Computed values

Al2AsP (I-42d), temperature: 300 / PET-OMAD, anharmonic (SCPH), static frequency at 300 K, on a structure that the potential relaxed and DFT didn't / static frequency of the lowest-lying zone-centre optic mode at 300 K by SCPH with a machine-learning interatomic potential 100 cm-1